Simulation summary

With PBE, we obtain for tetragonal HgZnSiTe4 (I-4) a volume per atom of 33.5 Å³ per atom.
With MACE-MPA-0 (machine-learned potential), we obtain for Sr2ScNbO6 (P4/mmm) a volume per atom of 13.7 Å³ per atom.
Calculations on α-nickel sulphide (under biaxial strain of +2.4% in the (0001) plane) with PBEsol yield a frequency of the lowest Γ-point optical mode (negative values denote imaginary frequencies) of 50.50 1/cm.
Calculations on V2SiGe (Pmmm) with PBE yield a crystallographic density Dx of 6.080 g/cm^3, a mean nearest-neighbour distance of 2.515 angstrom, a unit cell dimension a of 3.322 angstrom, a b-axis length of 3.777 angstrom, a cell length c of 4.410 angstrom and an average distance from the V site to its 4 nearest neighbors of 2.515 angstrom.
Calculations on trigonal MgCd2ZnS4 (P3m1) (uniaxial [1-100] strain of +2%) with mBJ yield a directionally averaged hole effective mass (harmonic mean) of 0.752 mₑ.
Calculations on PF5 (I4/m) with PET-OMat-S+D3(BJ) (machine-learned potential) yield a K0 of 21 GPa.
With PBE, we obtain for monoclinic InGaAl2O6 (Cm) (uniaxial [100] strain of +0.5%) a unit cell dimension a of 11.51 angstrom, a b-axis length of 3.152 angstrom, a cell length c of 6.808 angstrom, a crystallographic density Dx of 4.787 g/cm^3, a mean nearest-neighbour distance of 1.850 angstrom and a minimum first-shell distance around O of 1.748 angstrom.
Calculations on wurtzite aluminum monophosphide (under 1 GPa pressure) with PBE+D3 yield a frequency of the lowest Γ-point optical mode (negative values denote imaginary frequencies) of 99.66 1/cm and a mean clamped-ion dielectric constant of 8.149. When AlP (cubic, F-43m) at ambient pressure is measured, the electronic permittivity is 7.6.
Calculations on cubic WMn (Pm-3m) with PBE (remark: doubtful) yield a volume per atom of 13.5 Å³ per atom.
With PBE, we obtain for orthorhombic NbW2MoSi8 (Cmmm) (biaxially strained by +3% in the (100) plane, cell otherwise fixed) (remark: doubtful: the average over energy may be far from the value at the Fermi level itself, and can even change the other way) a density of electronic states g(E) within roughly 0.4 eV on either side of the Fermi level of 0.251 states/eV per atom.
With r2SCAN, we obtain for monoclinic ordered WSi0.5Ge0.5 (C2/m) a crystallographic density Dx of 13.02 g/cm^3, a mean nearest-neighbour distance of 2.549 angstrom, a unit cell dimension a of 4.601 angstrom, a b-axis length of 3.249 angstrom, a cell length c of 7.995 angstrom and an angle between the a and c axes of the conventional cell of 90.01 deg.
Calculations on monoclinic Cd3Zn3SeTe5 (Cm) with PBEsol yield a me* of 0.06 mₑ.
With HSE06@PBE, we obtain for trigonal CaMg2Bi2 (P-3m1) (under biaxial strain of -0.5% in the (0001) plane) a calculated Eg^dir of 1.250 eV.
With r2SCAN, we obtain for orthorhombic InCuO (Cmme) (remark: doubtful: it includes the strain energy of another functional's geometry) a ΔHf of -0.55 eV per atom.
With LDA, we obtain for rhombohedral Sc3GaO6 (R32) (R32 ordered phase, 38% dissimilar pairs) a crystallographic density Dx of 4.613 g/cm^3, a mean nearest-neighbour distance of 1.996 angstrom, a unit cell dimension a of 5.196 angstrom and a cell length c of 27.77 angstrom.
Calculations on hexagonal Li8GeO6 (P63cm) (uniaxial [1-100] strain of -0.5%) with PBEsol yield a me* of 0.61 mₑ.
Calculations on tetragonal BaSr2Zr3O9 (P4/mmm) with PBEsol yield a ΔHf of -3.37 eV per atom.
Calculations on an ultrathin sheet of ZrSSe with HSE06 yield a calculated energy band gap of 1.45 eV.
With PBE, we obtain for TiSiC2 (P3m1) (remark: doubtful) a me* of 0.90 mₑ.
Calculations on tetragonal Al2Cu (I4/mmm) (uniaxial [100] strain of +2%) with r2SCAN+D3(BJ) yield a density of electronic states g(E) within roughly 0.2 eV on either side of the Fermi level of 0.357 states/eV per atom.
With RPBE, we obtain for hexagonal Ti3Co3Ge2Si (P-6) ([11-20], [1-100] shear strain component = +3%) a calculated energy band gap of 0.00 eV.
Calculations on TiWO5 (Pmn21) (+1% biaxial strain in the (001) plane) with PBE yield a volume per atom of 13.7 Å³ per atom.
With LDA+U, we obtain for cubic ordered Mg0.75Zn0.25O (Pm-3m) (uniaxial [111] strain of +2.4%) a total energy per atom referenced to zero strain of 4.968 meV atom⁻¹ and an applied uniaxial stress (σ > 0 for tension) of 7.835 GPa.
Calculations on tetragonal strontium aluminum niobate (Sr2AlNbO6) (P4/mmm) (uniaxially strained by +1.5% along [100], zero transverse strain) with PBE yield a me* of 0.41 mₑ.